First-principles data

Li2NbO2 in C2/m was studied in DFT (PBEsol), where its mean distance from the Nb site to its 6 nearest neighbours equals 2.290 Å.
TiNb3O8 in P2/m was studied in DFT (PBEsol), where its mean distance from the Nb site to its 6 nearest neighbours equals 2.037 Å.
Within PBE+D3(BJ), monoclinic Nb2S3Se5W2 in Pm is found to have a mean distance from the Nb site to its 6 nearest neighbours of 2.533 Å.
monoclinic La2Nb2O9 in C2/m was studied in DFT (PBEsol), where its mean distance from the Nb site to its 6 nearest neighbours equals 1.987 Å.